formula	symmetry	system	theory	result
Ca2PtO4	Cmmm	-	r2SCAN	highest principal lattice thermal conductivity (LTC) at room temperature from an r2SCAN phonon BTE calculation 42.84 W/(m·K)
CdInPSe	Pmn21, #31	temperature: 300	r2SCAN+rVV10	highest principal lattice thermal conductivity (LTC) at room temperature from an r2SCAN phonon BTE calculation 8.77 W/(m·K); isotope-pure κ_ph at room temperature, averaged over directions (BTE, r2SCAN) 7.58 W/(m·K); four-phonon scattering fraction for heat-carrying modes at room temperature from the Boltzmann transport equation with r2SCAN 21.6 %; phonon mean free path at 50% cumulative lattice thermal conductivity at room temperature (BTE, r2SCAN) 170.5 nm; lattice thermal conductivity along the a axis at room temperature from the Boltzmann transport equation with r2SCAN 8.77 W/(m·K); phonon thermal conductivity along b at room temperature from r²SCAN Boltzmann transport calculations 6.03 W/(m·K)
MgO	Fm-3m	-	r2SCAN	highest principal lattice thermal conductivity (LTC) at room temperature from an r2SCAN phonon BTE calculation 58.11 W/(m·K)
Sr3GeBr2	Immm, #71	-	r2SCAN	highest principal lattice thermal conductivity (LTC) at room temperature from an r2SCAN phonon BTE calculation 2.21 W/(m·K)
ordered Cd0.8Zn0.2Se	R3m, #160	-	r2SCAN+rVV10	highest principal lattice thermal conductivity (LTC) at room temperature from an r2SCAN phonon BTE calculation 4.10 W/(m·K)
Zn5SeS4	I-4m2	-	r2SCAN	highest principal lattice thermal conductivity (LTC) at room temperature from an r2SCAN phonon BTE calculation 19.74 W/(m·K); r2SCAN isotope effect P = (κ_pure − κ_nat)/κ_nat on the lattice thermal conductivity at room temperature 5.0 %
Cu2ZnSiSe3S	Cm	-	r2SCAN	highest principal lattice thermal conductivity (LTC) at room temperature from an r2SCAN phonon BTE calculation 5.44 W/(m·K)
K2LiGaF6	Fm-3m, #225	temperature: 300	r2SCAN	highest principal lattice thermal conductivity (LTC) at room temperature from an r2SCAN phonon BTE calculation 2.35 W/(m·K); isotope-pure κ_ph at room temperature, averaged over directions (BTE, r2SCAN) 2.36 W/(m·K); four-phonon scattering fraction for heat-carrying modes at room temperature from the Boltzmann transport equation with r2SCAN 18.7 %; phonon mean free path at 50% cumulative lattice thermal conductivity at room temperature (BTE, r2SCAN) 8.3 nm; lattice thermal conductivity along the a axis at room temperature from the Boltzmann transport equation with r2SCAN 2.35 W/(m·K); phonon thermal conductivity along b at room temperature from r²SCAN Boltzmann transport calculations 2.35 W/(m·K)
Ga2GeO5	P-1, #2	temperature: 300	r2SCAN	highest principal lattice thermal conductivity (LTC) at room temperature from an r2SCAN phonon BTE calculation 11.52 W/(m·K); isotope-pure κ_ph at room temperature, averaged over directions (BTE, r2SCAN) 9.79 W/(m·K); four-phonon scattering fraction for heat-carrying modes at room temperature from the Boltzmann transport equation with r2SCAN 3.6 %; phonon mean free path at 50% cumulative lattice thermal conductivity at room temperature (BTE, r2SCAN) 95.0 nm; lattice thermal conductivity along the a axis at room temperature from the Boltzmann transport equation with r2SCAN 10.38 W/(m·K); phonon thermal conductivity along b at room temperature from r²SCAN Boltzmann transport calculations 8.56 W/(m·K)
K2SiAs2	Ibam	-	r2SCAN	highest principal lattice thermal conductivity (LTC) at room temperature from an r2SCAN phonon BTE calculation 2.80 W/(m·K); r2SCAN isotope effect P = (κ_pure − κ_nat)/κ_nat on the lattice thermal conductivity at room temperature 1.1 %
Cu2InAlSe4	I-4, #82	temperature: 300, grain: 20	r2SCAN+rVV10	highest principal lattice thermal conductivity (LTC) at room temperature from an r2SCAN phonon BTE calculation 5.44 W/(m·K); isotope-pure κ_ph at room temperature, averaged over directions (BTE, r2SCAN) 5.44 W/(m·K); four-phonon scattering fraction for heat-carrying modes at room temperature from the Boltzmann transport equation with r2SCAN 17.0 %; phonon mean free path at 50% cumulative lattice thermal conductivity at room temperature (BTE, r2SCAN) 173.5 nm; lattice thermal conductivity along the a axis at room temperature from the Boltzmann transport equation with r2SCAN 5.38 W/(m·K); phonon thermal conductivity along b at room temperature from r²SCAN Boltzmann transport calculations 5.38 W/(m·K)
In3AlP4	P-43m	-	r2SCAN+rVV10	highest principal lattice thermal conductivity (LTC) at room temperature from an r2SCAN phonon BTE calculation 37.70 W/(m·K)